{"formula": "Pnma HfSi(110) on P2/c ScNbO4(110)", "xc": "r²SCAN+rVV10", "remark": "this method failed a lab check: work of separation", "work of interfacial separation [J m-2]": 1.97}
{"formula": "Ba2PbO4(001) on a CuAlTe2(001) substrate", "xc": "r²SCAN+rVV10", "work of interfacial separation [J m-2]": 0.41, "shortest film–substrate distance [Å]": 2.46, "interface dipole potential [eV]": -1.98}
{"formula": "a-Al2O3/V3Sc interface", "xc": "r²SCAN", "remark": "a learned potential made the glass; this method failed a lab check: effective work function on HfO₂", "effective work function (EWF) [eV]": 3.525}
{"formula": "Pm-3m TmMg(111) on P6/mmm FeSn(0001)", "xc": "r²SCAN+rVV10", "work of interfacial separation [J m-2]": 3.48, "shortest film–substrate distance [Å]": 2.94, "work function of the film minus that of the substrate [eV]": -1.81}
{"formula": "Y3Si5 on Ga2AsSb(110)", "xc": "r²SCAN with HSE06 band edges", "remark": "this method failed a lab check: a barrier's change between two contacts on one III–V crystal; this method failed a lab check: a barrier's change between two nitrides or other such compounds on Si or Ge", "electron Schottky barrier [eV]": 0.07, "hole Schottky barrier [eV]": 0.34}
{"formula": "Ni3Sn4(001) on a Mg3NF3(100) substrate", "xc": "r²SCAN+rVV10", "remark": "this method failed a lab check: work of separation", "work of interfacial separation [J m-2]": 0.68}
{"formula": "TiNi2Ga on O-terminated diamond(110)", "xc": "r²SCAN", "interfacial energy [J m-2]": -2.26}
{"formula": "LaYO3/BaxSr1−xZrO3 (x = 0.5) heterojunction, pseudomorphic on Ba0.5Sr0.5ZrO3(001)", "xc": "a dielectric-dependent hybrid with spin–orbit coupling", "valence band offset of the first layer with respect to the second layer [eV]": 0.301, "computed band gap Eg of the first layer [eV]": 6.887, "computed band gap Eg of the second layer [eV]": 5.496}
{"formula": "MgAl2O4(111)/BaZnO2(0001) junction", "xc": "r²SCAN+rVV10 with HSE06 band edges", "valence band offset of the film with respect to the substrate [eV]": -0.56, "conduction band offset of the film with respect to the substrate [eV]": 2.73}
{"formula": "BaxSr1−xZrO3 (x = 0.5)/KNbO3 heterojunction, pseudomorphic on PrScO3(001)", "xc": "a dielectric-dependent hybrid with spin–orbit coupling", "valence band offset of the first layer with respect to the second layer [eV]": -0.501, "computed band gap Eg of the first layer [eV]": 5.599, "computed band gap Eg of the second layer [eV]": 2.821}
{"formula": "Lu/InAlAs2(001) Schottky junction", "xc": "r²SCAN", "interfacial energy [J m-2]": -2.62}
{"formula": "PtSeS on PtSTe", "xc": "r²SCAN+rVV10 with HSE06 band edges", "conduction band offset of the top layer with respect to the bottom layer [eV]": -0.519}